At the HSE06@PBE level, Hf2GeSiO8 in I-4m2, tetragonal (+3% shear deformation between [110] and [001]) shows a calculated smallest direct gap of 6.777 eV.
At the GGA-PBE level, KBiAlTaO6 in P4mm, tetragonal shows a volume of 12 Å³ per atom.